Task: estimate the r2SCAN, from the optical spectrum result for cubic RbKAu₄ (No. 216).
Answer: intraband plasma frequency 4.83 eV

Q: What does r2SCAN, from the optical spectrum give for tetragonal LaYNi₄As₄ (No. 123)?
A: The intraband plasma frequency is 4.20 eV.